DFT results

1. quartz (silicon dioxide) in P3₂21, nearest-neighbor S_O–V_Si pair, charge -1, spin 1/2, about C1 symmetry, nucleus: O with 1 S at 1.63 Å and 1 Si at 1.65 Å, 1.63 Å from the atom with the most spin: HSE (remark: this charge is never the stable one) isotropic ¹⁷O hyperfine coupling a -3.88 MHz, axial ¹⁷O hyperfine coupling b (A∥ = a + 2b) -12.9 MHz, quadrupole coupling eQVzz/h of ¹⁷O -10.0 MHz, field-gradient asymmetry η 0.30, net spin on the atom (in its Voronoi cell) 0.067 electrons, net s spin on the atom (in its PAW sphere) 0.001 electrons
2. pristine monoclinic HfO₂(1̄11), one impact of a neutral 25 eV Ar atom, angle of incidence 55° (normal = 0°), 1.80 Å from Hf 1.2 Å below the top and 1.58 Å from O 0.4 Å below the top, 0 K, depth below the topmost host atom, negative for positions above it: r2SCAN molecular dynamics (remark: one trajectory, not a mean) gain in potential energy (at 1.2 fs) -0.03 eV, gain in potential energy (at 7.1 fs) -0.03 eV, gain in potential energy (at 13 fs) -0.03 eV, gain in potential energy (at 18.9 fs) -0.02 eV, gain in potential energy (at 24.8 fs) 0.21 eV, gain in potential energy (at 30.8 fs) 1.56 eV
3. otherwise H-terminated Si(110), band of the bend of SiH bonded to three Si (8 modes per cell) at the reacting site after the step SiCl4(g) → SiCl3* + Cl* (at two bonded surface atoms (bare Si and bare Si)), cell area 1.3 nm²: r2SCAN+rVV10 (remark: not checked against measurements; the product may have lower forms) infrared intensity (per cell, field normal to the surface) 4.3 km/mol
4. α-Al₂O₃ (0001) (hydroxylated, bridging OH: 15.3 nm⁻²), intact adsorbed ZrCp(NMe2)3, adsorbed at a surface density of 0.73 × 10¹⁴ per cm²: r2SCAN on r2SCAN+rVV10 geometries shift of the vacuum level by the adsorbate (relative to the adsorbate-free surface) 0.25 eV
5. alpha-gallium(III) nitride, nearest-neighbor F_N–Zn_Ga pair, charge 0, spin 1/2, about C1 symmetry, nucleus: Ga with 3 N at 1.95 to 1.96 Å, with the most spin: PBEsol on HSE06 geometries (remark: this charge is never the stable one; the isotropic part lacks core polarization) isotropic ⁶⁹Ga hyperfine coupling a 1816 MHz, axial ⁶⁹Ga hyperfine coupling b (A∥ = a + 2b) 71.9 MHz
6. 4H-silicon carbide in P6₃mc, nearest-neighbor Cᵢ–Oᵢ pair, net magnetization 0 μB (q = 0), 1 μB (q = -1), metastable geometry for q = 0: DD-r2SCAN (remark: such values missed their lab check) vertical emission energy if radiative (electron capture at charge 0) 1.06 eV, vertical photoionization energy (electron release from charge -1) 2.06 eV, vertical emission energy if radiative (hole capture at charge -1) 1.45 eV, vertical photoionization energy (hole release from charge 0) 2.44 eV
7. one adsorbed Os atom on an Pd(100) substrate: r2SCAN+rVV10 (remark: this method missed its lab check on barriers; the adatom is metastable, as it's lower once it enters or rearranges the surface; the slab's magnetism may be an artefact) hopping diffusion barrier in the easiest direction 1.370 eV, barrier for exchange with a surface atom 0.418 eV
8. TaN in P-6m2, Ga on N's site, rich limits set by the pure elements or spontaneous vacancies, ignoring other compounds: RPBE on r2SCAN geometries (remark: not checked against measurements; may not be converged with the cell's size) solution energy (Ta-rich, Ga from bulk Ga) 5.75 eV, solution energy (N-rich, Ga from bulk Ga) 7.64 eV
9. borophosphosilicate glass (Si₂₈B₆P₄O₇₅, B:P:Si = 3:2:14), reaction P=O + H2 → P(H)-OH of one molecule with one P=O bond, one typical site, bond length 1.45 Å, first shell of attacked P: O at 1.45, 1.56, 1.56, 1.58 Å, first shell of double-bonded O: 1 P: PBE0-D3(BJ) on r2SCAN+rVV10 geometries (remark: not checked against measurements; the glass is a bond-switching model) energy of the molecule beside the bond before it reacts (relative to the free gas and the empty glass) 0.26 eV
10. Cs single atom + 2 V_Se2 (adjacent columns) in free-standing 1H-WSe₂ monolayer: r2SCAN+rVV10 (remark: this method missed its lab check) binding energy (at its deepest site, against the free atom, positive if bound) 3.00 eV, energy relative to the free atom (at the transition state for passing through) 0.40 eV, energy relative to bulk Cs (at its deepest site) -2.22 eV, energy relative to bulk Cs (at the transition state for passing through) 1.18 eV, energy relative to an adatom on the pristine sheet (at its deepest site) -1.54 eV, energy relative to an adatom on the pristine sheet (at the transition state for passing through) 1.86 eV
11. amorphous Ga-Zn oxide (Ga:Zn = 1:2), Zn atom (bonded to 4 O; 2.87 Å from the defect) at interstitial H (charge +1; as a hydroxyl; nearest metals Ga at 2.4 Å, Zn at 2.4 Å, Zn at 2.5 Å, Zn at 2.9 Å and Zn at 3.0 Å): r²SCAN (remark: not checked against measurements; a learned potential made the glass; includes a lasting rearrangement of the glass; without the cell's charged background, about 0.2 eV higher per unit of positive charge; with the core hole its sign may differ) initial-state Zn 1s binding-energy shift (relative to its element's mean in the defect-free film) -0.09 eV, initial-state Zn 1s binding-energy shift (relative to the same atom without the defect) 0.19 eV
12. hydroxylated bixbyite In2O3(111), with 3.4 bridging OH per nm², reaction O-InMe2* + OH → O-InMe(OH)* + Me (ligand's substitution by a radical; following O-H* + InMe3 → O-InMe2* + CH4; the grafted In is bonded to one O and one OH of the surface), 1.78 nm² cell: HSE06-D3(BJ)//r2SCAN+rVV10 (remark: not checked against measurements; a barrierless path may exist; a lower path may exist; the surface has already gained unpaired spins) activation barrier (from the adsorbed state) 0.13 eV
13. H₃O⁺-mediated Ge–Si bond hydrolysis in Ge(OH)₃–SiH₃ (SiGe cluster model) in aqueous solution, dissociative mechanism, 3 additional explicit waters, etchant concentration 1 mol/L: LC-ωPBE-D3(BJ)/SMD//B3LYP-D4 (remark: this method missed its lab check; the change with temperature is unreliable; probably too high, as the hydronium must stay beside the bond; ωB97M-V's barriers for Ge and SiGe are far above those from measured etch rates) log10 of the Eyring rate per bond in s⁻¹ (80 °C, 1 mol/L of etchant) -23.9, log10 of the Eyring rate per bond in s⁻¹ (160 °C, 1 mol/L of etchant) -19.0
14. Si₀.₅Ge₀.₅(100)-(2×1), with one Cl on each dimer atom, etch step (*Si)2SiCl2 + Cl(g) → (*Si)SiCl3 + *Si• (Cl• breaking the Si-Si back bond; once the site has reacted with 1 Cl2), one Si whose initial neighbour distances are Cl 2.04, Cl 2.06, Si 2.33, Si 2.34 Å, in a 1.22 nm² cell: HSE06-D3(BJ)//r2SCAN+rVV10 with a ωB97M-V cluster correction (remark: not checked against measurements; includes the strain of a crowded layer; one random arrangement of the alloy; the path was followed in a higher electronic state; without the halogen atom's spin-orbit coupling) reaction energy (from the separated reactants to the product) -2.23 eV
15. the reaction N2* → 2 N* on Ru(10-15) precovered with 8.9 NH per nm², 1.35 nm² cell: RPBE//rev-vdW-DF2 (remark: the barrier may be too high, as the path starts above the reactants' lowest state; the reactant is unbound in this method, so this means little) activation barrier from the adsorbed reactant 1.36 eV
16. ScAl in Pm3̄m, freestanding 0.48-nm-thick (110)-oriented thin film, 2-layer slab at 300 K, current in the [11̄0] direction: RPBE on rescaled r2SCAN geometries (remark: not checked against measurements) ballistic conductance per width (Fermi level shifted by -0.2 eV) 3.70 G₀/nm, ballistic conductance per width (Fermi level shifted by -0.1 eV) 4.17 G₀/nm, ballistic conductance per width (Fermi level shifted by +0.1 eV) 4.44 G₀/nm, ballistic conductance per width (Fermi level shifted by +0.2 eV) 3.62 G₀/nm